Crystal & Symmetry & Theory & ab-plane effective electron mass [m_0] & Effective mass of electrons along the crystallographic c axis [m_0] \\
\hline
Ra$_4$CaS$_5$ & R-3m, rhombohedral & r2SCAN+rVV10 & 0.45 & 0.49 \\